Computed values

HSE12s gives the (100) surface of RuCo2Ni2 (C2/m) (10.8 Å film) (remark: doubtful: the cells may be in different spin or electronic states, so their differences needn't come from the stated change) a net magnetic moment μ of 1.6 μB/atom.
SCAN predicts that Au$_{\mathrm{Ga}}$ (site 1 of 2) in hexagonal gallium(III) sulfide (1 out of 12) (remark: doubtful: it includes the strain energy of another functional's geometry) has a substitutional energy of 3.2 eV.
HSE06 gives Pb$_{\mathrm{In}}$ (11-fold site) in hexagonal In$_4$Ni$_2$Sc$_3$ (#174) (1 out of 12) a substitutional energy of 0.3 eV.
LDA predicts that a (0001)-oriented surface of rhombohedral Co$_3$Fe$_2$ (#166) (12.1 Å slab) has a workfunction of 4.7 eV.
LDA predicts that In2SnGeGa2Te6 (Amm2) (remark: doubtful: it includes the strain energy of another functional's geometry) has an E$_{form}$ of -0.2 eV atom⁻¹.
PBEsol predicts that neutral V$_{\mathrm{Al}}$ (next to 8 Al and 4 Ta) in tetragonal Al$_6$CuTa (#123) (32-atom cell, chemical potentials of the pure elements) has a ΔE$_f$ of 1.1 eV.
PBEsol+DMFT predicts that a (0001)-oriented surface of rhombohedral Mn$_2$MgF$_6$ (#148) (10.1 Å slab) has a largest long-lived d-shell local moment in the paramagnetic state of 4.923 μB and a maximum short-time (τ = 0) d-shell moment of 4.931 μB.
TASK predicts that a slab cut parallel to the (010) plane of SnAgAu$_4$ (~13 Å thick, indexed on the ordered crystal's axes, outermost Au replaced by In) has a workfunction of 3.6 eV.